freestanding (101̄0)-oriented α-Ga₂O₃ (corundum structure, R3̄c) film 10 cation layers thick, orientation given in the axes of a 5.0 × 5.0 × 13.4 Å cell, both faces clean; r²SCAN+rVV10 (remark: not checked against measurements); avg. bond length (cation layer no. 1 from the surface, top/bottom avg.) 1.862 angstrom; avg. bond length (cation layer no. 2 from the surface, top/bottom avg.) 1.992 angstrom; avg. bond length (cation layer no. 3 from the surface, top/bottom avg.) 1.972 angstrom; avg. bond length (cation layer no. 4 from the surface, top/bottom avg.) 1.985 angstrom; avg. bond length (cation layer no. 5 from the surface, top/bottom avg.) 1.983 angstrom
a free-standing (201) film of 12 cation layers cut from antipolar orthorhombic (Pbca) ZrO2, indexed on a 10.1 × 5.3 × 5.1 Å cell, bare; r²SCAN+rVV10 (remark: not checked against measurements); avg. bond length (cation layer no. 1 from the surface, top/bottom avg.) 2.062 angstrom; avg. bond length (cation layer no. 2 from the surface, top/bottom avg.) 2.150 angstrom; avg. bond length (cation layer no. 3 from the surface, top/bottom avg.) 2.167 angstrom; avg. bond length (cation layer no. 4 from the surface, top/bottom avg.) 2.151 angstrom; avg. bond length (cation layer no. 5 from the surface, top/bottom avg.) 2.150 angstrom; avg. bond length (cation layer no. 6 from the surface, top/bottom avg.) 2.151 angstrom
freestanding (110)-oriented Hf₀.₅Zr₀.₅O₂ thin film 8 cation layers thick, cut from the ferroelectric orthorhombic Pca2_1 phase, peroxide-forming O adatoms at a coverage of 1 per 37 Å² on each side, polar axis along [001], Hf and Zr on alternating planes; r²SCAN+rVV10 (remark: not checked against measurements); avg. bond length (cation layer no. 1 from the surface, top/bottom avg.) 2.107 angstrom; avg. bond length (cation layer no. 2 from the surface, top/bottom avg.) 2.121 angstrom; avg. bond length (cation layer no. 3 from the surface, top/bottom avg.) 2.137 angstrom; avg. bond length (cation layer no. 4 from the surface, top/bottom avg.) 2.136 angstrom
free-standing θ-Al₂O₃(100) slab (C2/m) with 6 cation layers, per face, 3 O removed and 2 N added, repeated 1 times, per 33 Å² cell, 2×1 periodicity, orientation indexed to a = 11.8 Å, b = 2.9 Å, c = 5.6 Å; r²SCAN+rVV10 (remark: not checked against measurements); avg. bond length (cation layer no. 1 from the surface, top/bottom avg.) 1.839 angstrom; avg. bond length (cation layer no. 2 from the surface, top/bottom avg.) 1.832 angstrom; avg. bond length (cation layer no. 3 from the surface, top/bottom avg.) 1.853 angstrom
freestanding HfO₂ membrane with (112) faces and 8 cation layers, derived from the tetragonal P42/nmc polymorph, NH₃ adsorbed on both surfaces at 1 per 36 Å² each, indexed to lattice parameters 3.6, 3.6 and 5.2 Å; r²SCAN+rVV10 (remark: not checked against measurements; it may have no barrier to the lower form; sensitive to the arrangement of H; only metastable); average bond distance in metal layer 1 counting from the face with the higher vacuum energy 2.088 angstrom; average bond distance in metal layer 2 counting from the face with the higher vacuum energy 2.103 angstrom; average bond distance in metal layer 3 counting from the face with the higher vacuum energy 2.162 angstrom; average bond distance in metal layer 4 counting from the face with the higher vacuum energy 2.116 angstrom; average bond distance in metal layer 5 counting from the face with the higher vacuum energy 2.129 angstrom; average bond distance in metal layer 6 counting from the face with the higher vacuum energy 2.143 angstrom